Calculations on Ag$_2$Ga$_3$ in P$\bar{3}$m1, no. 164 with r2SCAN meta-GGA yield a D(E) averaged from about 0.2 eV below to about 0.2 eV above E$_F$ of 0.377 states/eV per atom. Calculations on Ag$_3$Pt$_5$ in Amm2, no. 38 (lattice fixed to that of Ag$_3$Au$_5$) with DFT (PBEsol) yield a D(E) averaged from about 0.2 eV below to about 0.2 eV above E$_F$ of 0.836 states/eV per atom. Calculations on N$_4$Ta$_2$TiZr in Pmm2, no. 25 with DFT (PBEsol) yield a D(E) averaged from about 0.2 eV below to about 0.2 eV above E$_F$ of 0.358 states/eV per atom, a modulus of rigidity (Hill average) of 173.6 GPa, an isotropic Young's modulus in the Voigt–Reuss–Hill (VRH) scheme of 439.2 GPa, a ν$_H$ of 0.265, an aggregate compressional wave velocity V$_P$ of 7.025 km s⁻¹ and a speed of sound (shear waves, polycrystal) of 3.970 km s⁻¹. With DFT (PBEsol), we obtain for AgCoSc$_2$ in P4/mmm, no. 123 a D(E) averaged from about 0.2 eV below to about 0.2 eV above E$_F$ of 0.721 states/eV per atom, a Fermi-surface average of v$_F$ of 3.893 10⁵ m/s, a degree of spin polarisation around E$_F$ of 1.21 % and a maximum site-projected spin moment of 0.522 μB. Calculations on Mo$_5$Sc in C2/m, no. 12 ((001)-plane biaxial strain: -0.75%) with DFT (PBEsol) yield a D(E) averaged from about 0.2 eV below to about 0.2 eV above E$_F$ of 0.683 states/eV per atom, an elastic strain energy of 2.357 meV atom⁻¹ and an average in-plane stress (tensile positive) of -3.116 GPa. Calculations on Ga$_2$LaZn in R$\bar{3}$m, no. 166 (lattice fixed to that of LaAuGa$_2$) with AM05 yield a D(E) averaged from about 0.2 eV below to about 0.2 eV above E$_F$ of 0.388 states/eV per atom and a Fermi-surface average of v$_F$ of 5.567 10⁵ m/s. Calculations on BaCoP$_2$Pt in I$\bar{4}$m2, no. 119 (lattice fixed to that of BaCoNiP$_2$) with r2SCAN+rVV10 yield a D(E) averaged from about 0.2 eV below to about 0.2 eV above E$_F$ of 0.575 states/eV per atom, a degree of spin polarisation around E$_F$ of 12.71 % and a maximum site-projected spin moment of 0.989 μB. Calculations on MoTa$_3$ in Cmmm, no. 65 with r2SCAN meta-GGA yield a D(E) averaged from about 0.2 eV below to about 0.2 eV above E$_F$ of 0.988 states/eV per atom. With DFT-LDA, we obtain for CoGe$_2$IrLa in I$\bar{4}$m2, no. 119 a D(E) averaged from about 0.2 eV below to about 0.2 eV above E$_F$ of 0.569 states/eV per atom. Calculations on LuMgNi$_2$P$_2$ in P$\bar{3}$m1, no. 164 with optB88-vdW yield a D(E) averaged from about 0.2 eV below to about 0.2 eV above E$_F$ of 0.415 states/eV per atom. With r2SCAN meta-GGA, we obtain for MgN$_2$V in R$\bar{3}$m, no. 166 a D(E) averaged from about 0.2 eV below to about 0.2 eV above E$_F$ of 0.604 states/eV per atom, a Fermi-surface average of v$_F$ of 2.895 10⁵ m/s, a polarization-averaged intraband plasma energy of 4.430 eV, a free-carrier plasma energy in the ab plane of 5.228 eV, a Drude plasma energy ħω_p along the c axis of 2.051 eV and an orientationally averaged ρλ figure of merit of 8.609 10⁻¹⁶ Ω m². Calculations on MoScV$_4$ in F$\bar{4}$3m, no. 216 with optB88-vdW (remark: doubtful: the average over energy may be far from the value at the Fermi level itself, and can even change the other way) yield a D(E) averaged from about 0.2 eV below to about 0.2 eV above E$_F$ of 1.859 states/eV per atom. Calculations on Hf$_2$N$_3$V$_2$ in I4/mmm, no. 139 with HSE06 hybrid DFT yield a D(E) averaged from about 0.2 eV below to about 0.2 eV above E$_F$ of 0.394 states/eV per atom. With r2SCAN-L, we obtain for GeHf$_2$N in P6$_3$/mmc, no. 194 a D(E) averaged from about 0.2 eV below to about 0.2 eV above E$_F$ of 0.355 states/eV per atom. With TPSS, we obtain for Au$_2$GeTe$_3$ in Imm2, no. 44 a D(E) averaged from about 0.2 eV below to about 0.2 eV above E$_F$ of 0.251 states/eV per atom. Calculations on trigonal barium disilicide in P$\bar{3}$m1, no. 164 with HSE06 hybrid DFT yield a D(E) averaged from about 0.2 eV below to about 0.2 eV above E$_F$ of 0.222 states/eV per atom and a Fermi-surface average of v$_F$ of 6.227 10⁵ m/s. With DFT (PBEsol), we obtain for B$_6$Hf$_2$Si in P6/mmm, no. 191 a D(E) averaged from about 0.2 eV below to about 0.2 eV above E$_F$ of 0.201 states/eV per atom, a modulus of rigidity (Hill average) of 162.7 GPa, an isotropic Young's modulus in the Voigt–Reuss–Hill (VRH) scheme of 384.7 GPa, an elastic constant C$_{11}$ of 451.3 GPa, an elastic constant C$_{12}$ of 140.7 GPa and an elastic constant C$_{13}$ of 90.57 GPa. With r2SCAN meta-GGA, we obtain for Ba$_3$LaN$_4$ in I4/mmm, no. 139 a D(E) averaged from about 0.2 eV below to about 0.2 eV above E$_F$ of 0.365 states/eV per atom. With HSE12, we obtain for NbTa$_3$W$_2$ in P4/mmm, no. 123 a D(E) averaged from about 0.2 eV below to about 0.2 eV above E$_F$ of 0.715 states/eV per atom. With LAK, we obtain for Fe$_7$Pt$_2$ in P$\bar{3}$1m, no. 162 a D(E) averaged from about 0.2 eV below to about 0.2 eV above E$_F$ of 0.446 states/eV per atom, a degree of spin polarisation around E$_F$ of -45.04 % and a maximum site-projected spin moment of 3.055 μB. With r2SCAN meta-GGA, we obtain for NbRuPtAl in I-4m2 a D(E) averaged from about 0.2 eV below to about 0.2 eV above E$_F$ of 0.288 states/eV per atom and a Fermi-surface average of v$_F$ of 3.479 10⁵ m/s. With BLYP, we obtain for CdO in Fm-3m (+2.4% biaxial strain in the (001) plane, other dimensions held) a D(E) averaged from about 0.2 eV below to about 0.2 eV above E$_F$ of 0.299 states/eV per atom, a Fermi-surface average of v$_F$ of 2.027 10⁵ m/s, an elastic strain energy of 12.89 meV atom⁻¹ and an average in-plane stress (tensile positive) of 5.488 GPa. With DFT (PBEsol), we obtain for CdLaMgSc in F$\bar{4}$3m, no. 216 a D(E) averaged from about 0.2 eV below to about 0.2 eV above E$_F$ of 1.220 states/eV per atom and a Fermi-surface average of v$_F$ of 2.470 10⁵ m/s. Calculations on AlAu$_2$ in Cmmm, no. 65 with r2SCAN+D3(BJ)-ATM yield a D(E) averaged from about 0.2 eV below to about 0.2 eV above E$_F$ of 0.201 states/eV per atom. With r2SCAN+SOC, we obtain for Co$_2$LiSn in Fm$\bar{3}$m, no. 225 (lattice fixed to that of Co$_2$FeSn) a D(E) averaged from about 0.2 eV below to about 0.2 eV above E$_F$ of 0.529 states/eV per atom and a maximum site-projected spin moment of 0.007 μB. Calculations on TaCrN in P4/nmm (on the lattice of ZrCrN) with DFT (PBEsol) yield a D(E) averaged from about 0.2 eV below to about 0.2 eV above E$_F$ of 0.460 states/eV per atom. Calculations on tetragonal In₄AlPBi₄ in No. 119 with DFT-LDA yield a D(E) averaged from about 0.2 eV below to about 0.2 eV above E$_F$ of 0.083 states/eV per atom. With DFT (PBEsol), we obtain for Cr$_4$Pd in Fmmm, no. 69 a D(E) averaged from about 0.2 eV below to about 0.2 eV above E$_F$ of 1.029 states/eV per atom. Calculations on YZrB4 in Immm with DFT (PBEsol) yield a D(E) averaged from about 0.2 eV below to about 0.2 eV above E$_F$ of 0.214 states/eV per atom, a modulus of rigidity (Hill average) of 203.7 GPa, an isotropic Young's modulus in the Voigt–Reuss–Hill (VRH) scheme of 461.6 GPa, a polarization-averaged intraband plasma energy of 5.003 eV, an orientationally averaged ρλ figure of merit of 13.82 10⁻¹⁶ Ω m² and a ν$_H$ of 0.133. With WC, we obtain for AuPt$_2$ in P$\bar{3}$m1, no. 164 a D(E) averaged from about 0.2 eV below to about 0.2 eV above E$_F$ of 1.193 states/eV per atom and a Fermi-surface average of v$_F$ of 4.103 10⁵ m/s. Calculations on As$_4$B$_3$Sc in P$\bar{4}$m2, no. 115 with DFT (PBEsol) yield a D(E) averaged from about 0.2 eV below to about 0.2 eV above E$_F$ of 0.478 states/eV per atom. With HISS, we obtain for Al$_5$PtZn in P4/mmm, no. 123 (remark: doubtful: the k-mesh, or the interpolation on it, may be too coarse) a D(E) averaged from about 0.2 eV below to about 0.2 eV above E$_F$ of 0.364 states/eV per atom.